Simulation summary

1. NbTe4 (space group P4/mcc), (110) surface, 18.4 Å film: DFT (PBE) computed E_g 0.00 eV; vs experimental value: bulk NbTe4 (P4/mcc): band gap 0 eV (metallic, no gap)
2. SnSSe (space group P21/m): PBE+D3(BJ) m_h* (harmonic average over directions) 0.494 mₑ
3. ZnSe, (110) surface slab, around 12 angstroms thick, outermost selenium swapped out for oxygen: DFT (PBEsol) IP 5.21 eV
4. ordered InSb0.75As0.25 (space group P-43m), neutral As monovacancy (VAs), vs. pure elements, 32 atoms/cell: PET-OMat-S (machine-learned potential) formation energy E_f 2.26 eV
5. ordered Mo0.5W0.5O3 (space group P4mm): PBE0@PBE computed E_g 2.41 eV
6. ordered In0.5Ga1.5O3 (space group R3), Si-on-In substitution (SiIn), on 1 of 4 sublattice sites: MACE-MPA-0 (machine-learned potential) energy of substitution -1.91 eV
7. PtPdSi (space group I-4m2): DFT (PBE) DOS near E_F (about ±0.4 eV) 0.396 states/eV per atom
8. Al2CS (space group R3m), (11-20) surface, 8.7 Å film: DFT (PBE) electron affinity (EA) 3.97 eV
9. Si3GeO8 (space group P3m1): DFT (PBE) density ρ 2.158 g/cm^3, mean nearest-neighbour distance 1.624 Å, lattice constant a 5.366 Å, lattice constant c 8.790 Å, average distance between Si and its 4 nearest neighbours 1.621 Å, average distance between Ge and its 4 nearest neighbours 1.718 Å
10. ordered Sc0.125In0.125Ga0.5Al0.25N (space group I-4m2): DFT (PBE) m_e* 0.19 mₑ
11. alpha-CaF2, Se-on-F substitution (SeF), on 1 of 16 sublattice sites: r2SCAN meta-GGA total spin moment m_s of the cell 1 μ_B, maximum local spin moment 0.483 μ_B
12. MoMn (space group Cmmm), (010)-oriented surface, 12.7 Å thick layer: DFT (PBE) net magnetic moment μ 0.68 μB per atom